First-principles data

Q: What does HSE give for the complex formed by N on a lattice site and Sn on a lattice site (NGe–SnGe) in germanium (most stable configuration of each charge state)?
A: The variation in defect formation energy with Fermi level at the top of the valence band, charge state -1, isotropic volume change of -1.5% is -73 meV, the variation in defect formation energy with Fermi level at the top of the valence band, charge state -1, isotropic volume change of +1.5% is 63 meV, the formation energy relative to the unstrained crystal at +2% biaxial strain in the (001) plane, most stable orientation, defect charge -1, Fermi energy at the valence band edge is -153 meV, the strain-induced shift in formation energy for the lowest-energy defect orientation, uniaxial stress along [110], -1% strain, q = -1, EF = E_VBM is -170 meV and the strain-induced shift in formation energy for the lowest-energy defect orientation, uniaxial stress along [110], +1% strain, q = -1, EF = E_VBM is -101 meV.

Q: What does r2SCAN+rVV10 give for the reaction La* + 3 F* + 3 NH3(g) → La vacancy + La(NH2)3(g) + 3 HF(g) at a top La atom (originally bonded to 9 F) on (0001)-oriented LaF3 surface (1.33 nm² surface cell) (remark: this method missed its lab check on which materials etch)?
A: The overall energy of reaction per atom etched is 11.08 eV.